Within LAK on r²SCAN geometries, a Zn atom (bonded to 3 O; to 4 O without the defect; 3.36 Å from the defect) at interstitial H (charge -1; as a hydroxyl; nearest metals Ga at 2.4 Å, Zn at 2.6 Å, In at 2.8 Å, Zn at 3.3 Å and Zn at 3.4 Å) in a-InGaZnO4 at a low density of 4.75 g/cm³ (remark: such values missed their lab check; a learned potential made the glass; metals trap two of the electrons, and in HSE06 such forms are almost never as stable as charge +1; includes a lasting rearrangement of the glass) is found to have a ⁶⁷Zn quadrupole coupling C_Q (eQV_zz/h) of 48.5 MHz. Within LAK on r²SCAN geometries, a Zn atom (bonded to 5 O; 3.83 Å from the defect) at an O vacancy holding one H (charge +1; as H on metal; the missing O was bonded to 3 In and 1 Ga; nearest metals Ga at 1.8 Å, In at 2.2 Å, In at 2.3 Å, In at 2.3 Å and In at 3.4 Å) in amorphous indium gallium zinc oxide with an atomic ratio of In:Ga:Zn = 5:1:3 (remark: such values missed their lab check; a learned potential made the glass) is found to have a ⁶⁷Zn quadrupole coupling C_Q (eQV_zz/h) of -8.2 MHz. Within LAK on r²SCAN geometries, a Zn atom (bonded to 4 O; 3.13 Å from the defect) at an O vacancy (charge 0; the missing O was bonded to 2 In and 2 Zn; nearest metals In at 1.7 Å, Zn at 2.3 Å, In at 2.5 Å, Zn at 2.6 Å and Zn at 3.1 Å) in amorphous In-Zn-O with In:Zn = 1:3 (remark: such values missed their lab check; a learned potential made the glass; it may ionize in a larger cell; includes a lasting rearrangement of the glass) is found to have a ⁶⁷Zn quadrupole coupling C_Q (eQV_zz/h) of 22.9 MHz. Within HSE06 on r²SCAN geometries, a Zn atom (with a share of the trapped electrons; neighbours O at 1.94, 1.96 and 2.16 Å; nearest metal Zn at 2.53 Å; 2.77 Å from the defect) at interstitial H (charge -1; as a hydroxyl; nearest metals Ga at 2.5 Å, Zn at 2.8 Å, In at 2.9 Å, Ga at 3.0 Å and Zn at 3.3 Å) in amorphous indium gallium zinc oxide with an atomic ratio of In:Ga:Zn = 1:1:2 (remark: such values missed their lab check; a learned potential made the glass; metals trap two of the electrons, and in HSE06 such forms are almost never as stable as charge +1; includes a lasting rearrangement of the glass) is found to have a ⁶⁷Zn quadrupole coupling C_Q (eQV_zz/h) of 23.3 MHz and an asymmetry η_Q of the quadrupole coupling tensor of 0.76. A Zn atom (bonded to 4 O; 2.37 Å from the defect) at an O vacancy holding two H (charge +2; as one H on metal and a hydroxyl; the missing O was bonded to 3 In and 1 Zn; nearest metals Zn at 1.8 Å, In at 2.1 Å, In at 2.4 Å, In at 2.4 Å and Ga at 3.8 Å) in amorphous indium gallium zinc oxide with an atomic ratio of In:Ga:Zn = 2:1:1 was studied in HSE06 on r²SCAN geometries (remark: such values missed their lab check; a learned potential made the glass), where its ⁶⁷Zn quadrupole coupling C_Q (eQV_zz/h) equals -19.2 MHz. Within r2SCAN, a Zn atom (bonded to 4 O; 2.63 Å from the defect) at interstitial H (charge -1; as H on metal; nearest metals Ga at 1.6 Å, Ga at 2.3 Å, Zn at 2.6 Å, Zn at 3.1 Å and Zn at 3.3 Å) in amorphous indium gallium zinc oxide with an atomic ratio of In:Ga:Zn = 1:3:6 (remark: such values missed their lab check; a learned potential made the glass; usually not the lowest form at this charge) is found to have a ⁶⁷Zn quadrupole coupling C_Q (eQV_zz/h) of -17.3 MHz and an asymmetry η_Q of the quadrupole coupling tensor of 0.89. A Zn atom (bonded to 4 O; 2.53 Å from the defect) at interstitial H (charge +1; as a hydroxyl; nearest metals Zn at 2.4 Å, Zn at 2.5 Å, Zn at 2.5 Å, Zn at 2.6 Å and Zn at 2.7 Å) in amorphous In-Zn-O with In:Zn = 1:5 was studied in r2SCAN (remark: such values missed their lab check; a learned potential made the glass; includes a lasting rearrangement of the glass), where its ⁶⁷Zn quadrupole coupling C_Q (eQV_zz/h) equals -19.9 MHz and its asymmetry η_Q of the quadrupole coupling tensor equals 0.48. A Zn atom (bonded to 3 O; to 4 O without the defect; 2.28 Å from the defect) at an O vacancy holding one H (charge +1; as H on metal; the missing O was bonded to 1 Ga and 2 Zn; nearest metals Zn at 1.9 Å, Ga at 1.9 Å, Zn at 2.3 Å, Zn at 3.5 Å and In at 3.6 Å) in amorphous indium gallium zinc oxide with an atomic ratio of In:Ga:Zn = 1:1:4 was studied in HSE06 on r²SCAN geometries (remark: such values missed their lab check; a learned potential made the glass), where its ⁶⁷Zn quadrupole coupling C_Q (eQV_zz/h) equals 47.4 MHz.